Calculated properties

otherwise hydrogen-terminated Si(110) surface, reaction Cl* + H* → HCl(g) (recombinative desorption) at two bonded surface atoms (Si-Cl and Si-H), surface cell area 1.25 nm² / transition-state theory on rev-vdW-DF2//r2SCAN+rVV10 (remark: r2SCAN+rVV10 missed its lab check on barriers; the products lie above the transition state) / log k (base 10, s⁻¹), 400 °C: -5.3 / log k (base 10, s⁻¹), 600 °C: -0.9 / log k (base 10, s⁻¹), 800 °C: 1.9 / log k (base 10, s⁻¹), 1000 °C: 3.8
noncrystalline SiO₂ surface with 4.1 OH per 100 Å², etch step (*O)SiF3 + H2O(g) + H2O(g) → *OH + H2O(g) + SiF3(OH)(g) (H2O breaking the last Si-O back bond, with a second H2O as the proton's relay; once the site has reacted with 2 HF), initial d(Si-F) = 1.56, 1.57, 1.57 Å and d(Si-O) = 1.60 Å at the reacting Si, 1.60 Å bond broken, cell area 1.45 nm² / transition-state theory on r2SCAN+rVV10 (remark: this method missed its lab check on barriers; one patch of a glass that a learned potential made; one site of one small amorphous model; the products lie above the transition state; the surface is metastable, as it has a lower form) / log10 of the rate constant in s⁻¹ for passage from the adsorbed state through the TS at 25 °C: 2.8 / log10 of the rate constant in s⁻¹ for passage from the adsorbed state through the TS at 250 °C: 7.7 / log10 of the rate constant in s⁻¹ for passage from the adsorbed state through the TS at 600 °C: 10.3
Cl-covered Si₀.₅Ge₀.₅(100) surface (2×1, 1 Cl on each dimer atom), etch step (*Si)GeCl3 → *SiCl + GeCl2(g) (GeCl2 leaving; once the site has reacted with 2 HCl), Ge site with initial bond lengths Ge–Cl 2.15, 2.16, 2.16 Å and Ge–Si 2.45 Å, 2.16 and 2.45 Å bonds cleaved, 1.22 nm² cell / transition-state theory on HSE06-D3(BJ)//r2SCAN+rVV10 with a ωB97M-V cluster correction (remark: r2SCAN+rVV10 missed its lab check on barriers; includes the strain of a crowded layer; one random arrangement of the alloy) / log10 of the first-order rate constant (s⁻¹) for crossing the reaction barrier at 25 °C: -3.8 / log10 of the first-order rate constant (s⁻¹) for crossing the reaction barrier at 250 °C: 3.4 / log10 of the first-order rate constant (s⁻¹) for crossing the reaction barrier at 600 °C: 7.2